First-principles data

Calculations on LaTeCl (P4/nmm) with r2SCAN + spin-orbit coupling (remark: The undoped crystal's own electrons and holes change the coefficient by 10 μV/K or more up to 10¹⁹ per cm³ at 900 K, and the second set's often at heavier doping and lower temperature too. Those values hang on the gap, and on giving electrons and holes the same relaxation time. r2SCAN usually makes a gap too narrow. HSE06 gives these bands a gap of 0.89 eV) yield an intrinsic charge-carrier density (n_i, 300 K) of 1.8e+13 per cm³.

Calculations on SnBa3P3 (P21/c) with HSE06 + spin-orbit coupling yield an intrinsic charge-carrier density (n_i, 600 K) of 2.1e+14 per cm³.

Calculations on InBiS3 (Pnma) with HSE06 + spin-orbit coupling yield an intrinsic charge-carrier density (n_i, 900 K) of 2.3e+15 per cm³.

With r2SCAN + spin-orbit coupling, we obtain for Ti2Sr3O5F4 (I4/mmm) an intrinsic charge-carrier density (n_i, 900 K) of 8.8e+14 per cm³.

Calculations on Ca3P2 (C2/m) with r2SCAN + spin-orbit coupling yield an intrinsic charge-carrier density (n_i, 900 K) of 2.2e+15 per cm³.

Calculations on GaRhRuTi (F-43m) with HSE06 + spin-orbit coupling yield an intrinsic charge-carrier density (n_i, 300 K) of 3.9e+18 per cm³ and an intrinsic charge-carrier density (n_i, 900 K) of 6.9e+19 per cm³.

Calculations on AuLaSrS3 (Cmcm) with r2SCAN + spin-orbit coupling yield an intrinsic charge-carrier density (n_i, 900 K) of 7.1e+14 per cm³.

Calculations on GaS (P-6m2) with r2SCAN + spin-orbit coupling yield an intrinsic charge-carrier density (n_i, 900 K) of 9.5e+14 per cm³.

With HSE06 hybrid DFT, we obtain for antiperovskite AlSm3C an intrinsic charge-carrier density (n_i, 300 K) of 1.2e+20 per cm³, an intrinsic charge-carrier density (n_i, 600 K) of 2.4e+20 per cm³ and an intrinsic charge-carrier density (n_i, 900 K) of 4.1e+20 per cm³.

Calculations on BaSr2Sb2 (P-3m1) with r2SCAN + spin-orbit coupling (remark: The undoped crystal's own electrons and holes change the coefficient by 10 μV/K or more up to 10¹⁸ per cm³ at 900 K, and the second set's often at heavier doping and lower temperature too. Those values hang on the gap, and on giving electrons and holes the same relaxation time. r2SCAN usually makes a gap too narrow. HSE06 gives these bands a gap of 1.58 eV) yield an intrinsic charge-carrier density (n_i, 600 K) of 2.6e+14 per cm³.